Simulation summary

compound & space group & system & theory & result \\
\hline
Cs$_3$Rb$_3$O$_2$Br$_2$ & Fmmm, #69 & -1.5% biaxial strain parallel to (001) & PBE & longest Br–X distance (X = first-shell neighbor) 4.100 Å; ε$_⊥$ (normal to the (001) plane) 0.686 % \\
indium monobromide & Cmcm, #63 & at a pressure of 3 GPa & r2SCAN & longest Br–X distance (X = first-shell neighbor) 3.176 Å; volume strain ε$_V$ -11.32 % \\
Ni3Sb2PBr & C2 & +1.5% uniaxial strain along [100] & PBEsol & longest Br–X distance (X = first-shell neighbor) 2.414 Å \\
KSnI2Br & Amm2 & - & r2SCAN & longest Br–X distance (X = first-shell neighbor) 3.346 Å \\
VAsBr & Cmmm, #65 & at a pressure of 3 GPa & PBEsol & longest Br–X distance (X = first-shell neighbor) 2.550 Å; volume strain ε$_V$ -3.987 % \\
SnBr2 & Pnma & -3.6% biaxial strain in the (001) plane & rev-vdW-DF2 & longest Br–X distance (X = first-shell neighbor) 2.932 Å; ε$_⊥$ (normal to the (001) plane) 5.269 % \\
Cs$_5$RbBr$_6$ & P2/m, #10 & uniaxial [100] strain of -0.8% & PBE & longest Br–X distance (X = first-shell neighbor) 4.439 Å; strain averaged over the two transverse directions 0.229 % \\
TiF$_2$Br$_2$ & Cmmm, #65 & -2% biaxial strain parallel to (010) & PBE+D3(BJ) & longest Br–X distance (X = first-shell neighbor) 2.412 Å; ε$_⊥$ (normal to the (010) plane) 0.462 % \\
β-tetrabromogermane & - & at a pressure of 1 GPa & r2SCAN+D3(BJ) & longest Br–X distance (X = first-shell neighbor) 2.278 Å; volume strain ε$_V$ -9.264 % \\
CsGeI$_2$Br & Pmmm, #47 & uniaxial [100] strain of +2% & PBE & longest Br–X distance (X = first-shell neighbor) 2.760 Å; strain averaged over the two transverse directions -0.336 % \\
zirconium(IV) bromide & P2/c, #13 & -1.5% biaxial strain parallel to (001) & r2SCAN+D3(BJ) & longest Br–X distance (X = first-shell neighbor) 2.819 Å; ε$_⊥$ (normal to the (001) plane) 0.759 % \\